First-principles data

| Compound | Space group | System | Method | Volume per atom [A^3/atom] |
|---|---|---|---|---|
| orthorhombic ordered InP0.25As0.75 | Pmm2, No. 25 | +2.4% biaxial strain parallel to (001) | PBE | 29 |
| W2MoGeSi5 | Cm | -0.75% biaxial strain in the (001) plane | PBE | 14 |